{"formula": "α-cristobalite SiO2(101) with 4.9 single silanols per nm²", "case": "band of the antisymmetric C-H stretch of CH3 bonded to Si (6 modes per cell) at the reacting site before the step O-SiMe3* + Si2Cl6 → O-Si(SiCl3)Cl2* + SiMe3Cl (earlier: SiMe3(NMe2) binds at O-H and loses NMe2 as HNMe2; SiCl3 = trichlorosilyl), 1.6 nm² cell", "xc": "DFT-PBEsol", "mean length of the stretching bonds [Å]": 1.104}
{"formula": "amorphous Si3N4 with 4.3 F and 4.3 NH per nm²", "case": "band of the N-H stretch of hydrogen-bonded NH bonded to two Si (2 modes per cell), 1.2 nm² cell", "xc": "r²SCAN+rVV10", "remark": "one small patch, and a learned potential made the glass", "mean length of the stretching bonds [Å]": 1.014, "Cartesian force constant between the bond's two atoms (along the bond) [eV/Å²]": 41.3, "hydrogen-bond length from H to F [Å]": 2.19}